Simulation summary

Ni7UO2(BO4)2(BO3)2 (Pnnm); r2SCAN+U; ΔH_f: -2.07 eV/atom
(021)-oriented TiAlSi surface (#63); r²SCAN; surface energy γ: 1.73 J m-2